HgZnCr2O8 [C2/m] was studied in G0W0 with spin-orbit coupling, where its calculated band gap equals 3.28 eV.
tetragonal LaCs$_{2}$F$_{5}$ [I$\bar{4}$m2] was studied in r²SCAN, where its volume equals 25.6 Å³ per atom.
Within r²SCAN+rVV10, Th2SbAsN2 [P-4m2] is found to have a width of the hyperbolic range of photon energy of 1.79 eV, a chroma C* of 26, a lightness L* of 74, a redness a* of 12, a yellowness b* of 23 and a least plasma energy over polarisations of 1.11 eV.
Within HSE06, WSi2P4 [R3m] is found to have a calculated least direct gap of 0.78 eV.